First-principles data

## Na2LaO6I (R-3), Cl substituting for O, 1 in 18
DSH results
computed widest DOS gap near the Fermi level EF: 3.242 eV
computed energy gap between occupied and unoccupied states: 3.242 eV
total spin moment per cell: 1 Bohr magnetons
largest local magnetic moment (spin contribution): 0.197 Bohr magnetons

## SbSnPS6 (R3), Cd substituting for Sb, 1 in 4
DFT (r2SCAN) results
substitution energy: -0.81 eV

## Mg2SiO4 (P-3m1), Nb substituting for Si, 1 in 6
hybrid DFT (HSE06) results
remark: doubtful: it includes the strain energy of another functional's geometry
substitution energy: 2.96 eV

## NiCu15 (P-6m2), neutral Cu vacancy (site 2 of 5), 48-atom cell, Cu-rich
hybrid DFT (HSE06) results
remark: doubtful: it includes the strain energy of another functional's geometry
formation enthalpy: 0.99 eV